DFT results

r²SCAN+U gives ZrMoO₄ in C2/m a u_rms(O) along a at 298 K of 0.080 Å, an O rms displacement from equilibrium along b, ⟨u_b²⟩^(1/2), at 298 K of 0.081 Å and an rms vibrational amplitude of oxygen in the c direction at 298 K of 0.070 Å.